Computed values

Calculations on PtRhTe2 in Amm2 with r²SCAN yield a colour CIELAB (L*) of 78, a colour CIELAB (a*) of 1, a colour CIELAB (b*) of 2 and a colour CIELAB (C*) of 3.
Calculations on LiGaBr3 in No. 11 with r2SCAN+rVV10 shifted to the HSE06 gap yield an onset of direct absorption at 1 per μm of 4.22 eV, a calculated onset above band gap of 0.02 eV, an onset of direct absorption at 10 per μm of 4.34 eV, a direct absorption at 589 nm of 0.00 per μm and an efficiency of an ideal solar cell 0.5 μm thick by direct absorption of 0.0 %.
Calculations on Mo3Rh3Pd2 in No. 71 with r²SCAN yield a nearest neighbours (Mo–Rh) of 2.69 Å, a nearest neighbours (Rh–Rh) of 2.69 Å, a nearest neighbours (Pd–Pd) of 2.72 Å and a nearest neighbours (Mo–Mo) of 2.73 Å.
With r²SCAN, we obtain for CsNpF6 in No. 148 a sizes of spin moments (with spin-orbit coupling, Np) of 1.65 μB and a net spin moment (with spin-orbit coupling) of 1.88 μB per formula unit.